Calculated properties

According to HSE06, a (110) film of Ag5Mg4Zn (roughly 9 Å in thickness, outermost Mg sites occupied by In) (remark: doubtful) has a density of states within about 0.2 eV of the Fermi level of 0.294 states/eV per atom.

According to rev-vdW-DF2, the (010) surface of PtPdTeSe3 [Pc] (6.0 Å film) has a density of states within about 0.2 eV of the Fermi level of 0.413 states/eV per atom.

According to optB88-vdW, the (11-20) surface of Hf3NbC2Si2 [P3m1] (8.0 Å film) has a density of states within about 0.2 eV of the Fermi level of 0.443 states/eV per atom.

At the r2SCAN level, the (010) surface of VMo4 [C2/m] (4.4 Å film) shows a density of states within about 0.2 eV of the Fermi level of 1.133 states/eV per atom.